Calculated properties

| formula | symmetry | case | theory | remark | result |
|---|---|---|---|---|---|
| CsSbS2 | P2_1/c, No. 14 | (100) surface, Cs termination above S | r2SCAN+rVV10 | - | vertical relaxation of surface cesium (negative towards the centre of the slab) -0.12 Å |
| NaZnPO4 | P21/c | Pm on Na's site | HSE06 hybrid DFT | further charges may be stable; 4f levels left out | (2+/0) CTL above the VBM 4.58 eV; (2+/0) CTL below the CBM 1.29 eV |